TaW2SnS8 [P3m1], +1% uniaxial strain along [11-20] | rev-vdW-DF2 | atomic volume 19.4 Å³/atom
Fe2OsB3 [R32] | PBEsol | atomic volume 8.8 Å³/atom
ZnAu2Ga [P63/mmc], on the lattice of MgAu2Ga | MN12-L | D(E) averaged from about 0.2 eV below to about 0.2 eV above E_F 0.205 states/eV per atom
monoclinic TiHfSn2S8 [P2/m, #10] | rev-vdW-DF2 | atomic volume 21.8 Å³/atom
rhombohedral Hf3Fe4Ga [R-3m, #166] | MACE-MPA-0 (machine-learned potential) (remark: without LO-TO splitting) | highest Γ-point phonon frequency 235 1/cm
Fe5Si [P-62m], +1% biaxial strain in the (0001) plane | PBEsol+SOC | theoretical bandgap energy 0.00 eV
monoclinic RbNaZnO2 [C2/c, #15] | HSE06 | theoretical lowest direct band-gap energy E_dir 3.375 eV
monoclinic NiAgSn2 [P2_1/m, #11], [010] axis strained uniaxially by -4.5% | PBEsol | distance from Sn to its farthest first-shell neighbor 3.459 Å | ⟨ε_⊥⟩ 2.511 %
tetragonal WIr2Co [I4/mmm, #139], +−+− spin arrangement | PBEsol (remark: doubtful) | max. atomic spin moment m_s 0.001 μ_B | energy referenced to the solution from a parallel initial spin alignment 43.77 meV per Co atom
monoclinic ZrNbSe3Te [Pm, #6] | r²SCAN | D(E) averaged from about 0.4 eV below to about 0.4 eV above E_F 0.492 states/eV per atom
triclinic C10H8ClN3 [P-1, #2] | DSH | theoretical lowest direct band-gap energy E_dir 5.407 eV
NbPd7 [Fm-3m], at 3 GPa | optPBE-vdW | atomic volume 15.4 Å³/atom
monoclinic Sr2Pt6Si [C2/m, #12] | PBEsol | minimum optical phonon frequency ω_min at the Γ point (imaginary modes negative) 63.44 1/cm
monoclinic Ga4NAs3 [Cm, #8], under an applied pressure of 10 GPa | rSCAN | theoretical bandgap energy 0.00 eV
tetragonal Fe3B2 [P4/mbm, #127], under an applied pressure of 1.5 GPa | TASK | net magnetic moment μ 1.45 μB/atom
orthorhombic PdNi2B [Cmcm, #63] | PBEsol+DMFT | largest paramagnetic-state d-shell local moment at long times 0.086 μ_B | max. instantaneous d moment 1.033 μ_B | quasiparticle mass enhancement 1.374
hexagonal Mn6NiBi2 [P-62m, #189] | HSE03 | D(E) averaged from about 0.2 eV below to about 0.2 eV above E_F 0.190 states/eV per atom | max. atomic spin moment m_s 4.477 μ_B
monoclinic Au8Zn2Ga [C2/m, #12] | HSE06 | theoretical bandgap energy 0.00 eV
W2Au10Zn3Pd [Amm2], -1.5% biaxial strain in the (001) plane | r²SCAN | distance from Au to its farthest first-shell neighbor 3.097 Å | ε_zz (z normal to the (001) plane) 2.258 %
hexagonal Nb6FeSb2 [P-62m, #189] | r²SCAN | density 8.710 g/cc | mean nearest-neighbor separation 2.689 Å | lattice parameter along the a axis 7.374 Å | c lattice constant 3.469 Å | mean distance between the Nb site and its first-shell neighbors 2.994 Å
Pb5ZnSe6 [C2/m] | GW (G0W0@HSE06) | theoretical bandgap energy 1.04 eV
hexagonal BBr3 (boron(III) bromide) [P6_3/m, #176], under an applied pressure of 8 GPa | PET-OMat-S+D3(BJ) (machine-learned potential) | K_0 48 GPa
orthorhombic La4BiTe3 [Cmmm, #65] | HSE12s | theoretical bandgap energy 0.00 eV
Pb2B2SiO7 [P-421m] | LDA (remark: doubtful: it includes the strain energy of another functional's geometry) | formation energy per atom -2.34 eV/atom
Ca5MgTe5S [Cm] | HSE06 | theoretical lowest direct band-gap energy E_dir 2.881 eV
trigonal Be3Mg3SeTe5 [P3m1, #156] | PBEsol | hole effective mass (harmonic mean over directions) 0.508 mₑ | G_VRH 17.47 GPa | VRH Young's modulus 46.62 GPa | C11 73.77 GPa | C12 31.13 GPa
rhombohedral Sc2YAlO6 [R-3, #148] | HSE06 | theoretical lowest direct band-gap energy E_dir 6.241 eV
CaAu4In2 [I4/mmm] | r2SCAN+D3(BJ) | D(E) averaged from about 0.2 eV below to about 0.2 eV above E_F 0.269 states/eV per atom
Bi3InS6 [Cmc21] | HSEsol | theoretical lowest direct band-gap energy E_dir 2.208 eV
orthorhombic La2Pt2SiGe3 [Amm2, #38], [001] axis strained uniaxially by +3% | MS2 | D(E) averaged from about 0.2 eV below to about 0.2 eV above E_F 0.369 states/eV per atom
cubic Ti3Cu [Pm-3m, #221] | BLYP | D(E) averaged from about 0.2 eV below to about 0.2 eV above E_F 1.717 states/eV per atom | mean Fermi velocity ⟨v_F⟩ 1.678 10⁵ m/s
cubic Sr2AgBi [Pm-3m, #221] | PET-OMat-S (machine-learned potential) | atomic volume 33.2 Å³/atom